Computed values

Task: estimate the r²SCAN result for Li4TiO4 [Cmcm].
Answer: density 2.61 g/cm3, decomposition energy (negative if stable) -5 meV per atom and cohesive energy (E_coh) 5.07 eV per atom